DFT results

Compound	Case	Functional	Remark	Result
O-vacancy defect in a-In-Ga-Zn-O of metal composition In:Ga:Zn = 1:1:2 (atomic)	EF at CBM, ½O2 as reference state, 162-atom structure no. 1	r2SCAN meta-GGA	a learned potential made the glass; not checked against measurements; corrected for the glass's own relaxation	lowest formation energy plus long-range migration barrier (charge +2) 3.33 eV
H_i in low-density a-InGaZnO4 (ρ = 5.53 g/cm³)	EF at CBM, ½H2 as reference state, 168-atom structure no. 7	HSE06 hybrid DFT	a learned potential made the glass; the activation energy is too high, to judge by measurements	lowest formation energy plus long-range migration barrier (charge +1) 0.29 eV
interstitial H in amorphous In-Ga-Zn oxide (In:Ga:Zn = 2:1:1)	171-atom sample no. 2, Fermi level at the conduction band minimum, against ½H2	HSE06 hybrid DFT	a learned potential made the glass; the activation energy is too high, to judge by measurements	lowest formation energy plus long-range migration barrier (charge +1) 0.11 eV
interstitial H in amorphous In-Zn oxide (In:Zn = 1:2)	156-atom sample no. 4, Fermi level at the conduction band minimum, against ½H2	HISS	a learned potential made the glass; the activation energy is too high, to judge by measurements	lowest formation energy plus long-range migration barrier (charge +1) 0.24 eV